Crystal	Space group	System	Method	Result
rhombohedral Zn2SSe	R3m	(11-20) surface, 7.8 Å thick film	r2SCAN+rVV10	ionization energy 6.15 eV
trigonal CdZn2Hg3S3Se3	P31m	(10-10) surface, 12.4 Å thick film	DFT (r2SCAN)	calculated band gap 1.33 eV